tetragonal BaLaMn$_{2}$O$_{5}$ (#123) | r²SCAN+U | V$_{zz}$(Ba) 8.08 ×10²¹ V/m² | η of the EFG at Ba 0.00 | absolute value of the nuclear quadrupole coupling constant of barium 46.1 MHz | highest pure quadrupole resonance frequency of barium 23.1 MHz | V$_{zz}$(La) -7.18 ×10²¹ V/m² | η of the EFG at La 0.00
Y8GaP3Te4 (R-3m) | r²SCAN+rVV10 | PDOS(E$_{F}$) of yttrium 4d orbitals per eV per atom of Y 0.49 | PDOS(E$_{F}$) of gallium 4s orbitals per eV per atom of Ga 0.003 | PDOS(E$_{F}$) of gallium 4p orbitals per eV per atom of Ga 0.32 | PDOS(E$_{F}$) of phosphorus 3p orbitals per eV per atom of P 0.050 | PDOS(E$_{F}$) of tellurium 5s orbitals per eV per atom of Te 0.002 | PDOS(E$_{F}$) of tellurium 5p orbitals per eV per atom of Te 0.081